{"compound": "alpha-quartz GeO₂", "system": "H interstitial next to an O vacancy defect (Hᵢ–Vac_O), in its lowest form at each charge", "method": "HSE06", "remark": "not checked against measurements", "relaxation volume at charge -1, Fermi level at the top of the valence band [Å³]": -13.0, "relaxation volume ΔV_rel of the -1 charge state, Fermi energy at the conduction band edge [Å³]": -22.0, "formation energy shift per percent of tensile biaxial (001) strain, q = -1, at E_F = E_V [meV/%]": 21, "strain sensitivity of the defect formation energy under [100] uniaxial tensile stress, signed minimum over orientations (q = -1, Fermi level at VBM) [meV/%]": -9, "maximum strain derivative of the defect formation energy over orientations, uniaxial tension along [100], charge state -1, Fermi level at the VBM [meV/%]": 17}